Calculated properties

diffusion of the interstitial O along the Σ3 (112)[1-10] symmetric tilt grain boundary in fluorite CoSi2 | RPBE (remark: not checked against measurements) | E_seg relative to the same defect in bulk CoSi2 (negative = bound): -1.29 eV